{"formula": "Ti3Fe2In", "sg": "P4/mmm", "xc": "r2SCAN meta-GGA", "unscreened plasma energy of free electrons [eV]": 3.83, "least unscreened plasma energy over polarisations [eV]": 3.09, "lowest plasmon [eV]": 14.26, "sunlight absorbed by an opaque piece [%]": 45, "daylight through a 10 nm film [%]": 22, "width of hyperbolic range [eV]": 0.00}
{"formula": "Ba2SeF2", "sg": "I4/mmm, no. 139", "xc": "r2SCAN+rVV10", "distance to the next valence band [eV]": 0.00}